TiMo (space group Cmme, No. 67) / LDA / computed band gap 0.0 eV
SnGeSe₃ (space group R3̄, No. 148) / AM05 / computed band gap 0.0 eV
LaAu4Zn (space group F-43m), on the lattice of LaPt4Zn / HISS / computed band gap 0.0 eV
Ba₂NF (space group R3̄m, No. 166) / mTASK / computed band gap 2.4 eV